DFT results

Within PBE, Sc2Ni3As (P63/mmc) is found to have a density of 6.59 g/cm3, a decomposition energy ΔE_d (compound minus competing phases) of 72 meV/atom, a cohesive energy of the solid of 4.95 eV/atom and a D(E_F) of 0.69 per eV per atom. orthorhombic YNi₂Al₅ (Immm, orthorhombic) was studied in PBE, where its enthalpy of formation equals -0.6 eV/atom. Within r²SCAN+rVV10, monoclinic AlHSe (C2/m, monoclinic) is found to have a density of 3.51 g/cm3, a decomposition energy ΔE_d (compound minus competing phases) of 15 meV/atom and a cohesive energy of the solid of 3.50 eV/atom. Within r2SCAN, hexagonal RaO (radium oxide) (P6₃/mmc, hexagonal) is found to have a mean atomic volume of 23 Å³ per atom.